r2SCAN+U run on monoclinic InVF4 in C2/c, no. 15 finished: shear modulus = 22 GPa, Young's modulus = 55 GPa
GGA-PBEsol run on orthorhombic Ti4Cr2Ge5 in Ibam, no. 72 finished: shear modulus = 106 GPa, Young's modulus = 262 GPa